r²SCAN run on YNi5GeSi2 (Cmcm, #63) finished: ΔHf = -0.6 eV atom⁻¹
r²SCAN run on K2MnTe2 (Ibam, #72) finished: magnetic moment per atom = 0.0 μ_B/atom
r2SCAN+U run on cubic double perovskite Sr2MnTeO6 finished: average volume per atom = 13 A^3/atom
r2SCAN+rVV10 run on Li4NbS2Cl3 (P-6m2, #187) finished: ΔHf = -1.9 eV atom⁻¹